DFT results

Within MVS, copper aluminate spinel is found to have a net magnetic moment μ of 0.1 μB per atom.

Within rMS-RPBEl, MnSrBa<sub>2</sub>O<sub>6</sub> (space group Fm-3m, No. 225) is found to have a net magnetic moment μ of 0.1 μB per atom.

RuKO<sub>3</sub> (space group P2<sub>1</sub>/c, No. 14) (biaxially strained by -0.5% in the (001) plane) was studied in r2SCAN+D3(BJ)-ATM, where its net magnetic moment μ equals 0.2 μB per atom.

C<sub>14</sub>H<sub>8</sub>Fe<sub>2</sub>N<sub>6</sub>O<sub>4</sub>S<sub>4</sub> (space group P-1, No. 2) was studied in HSE06+D3, where its net magnetic moment μ equals 0.1 μB per atom.